According to HSE12s, YIn₂GaAl₃N₇ (Cm) (remark: doubtful: it includes the strain energy of another functional's geometry) has an energy of mixing from In3GaAl3N7 and Y3GaAl3N7 in the Cm structure of -2.983 meV/atom.
According to vdW-DF, Y₂InGaAl₃N₇ (Cm) (remark: doubtful: it includes the strain energy of another functional's geometry) has an energy of mixing from In3GaAl3N7 and Y3GaAl3N7 in the Cm structure of 0.553 meV/atom.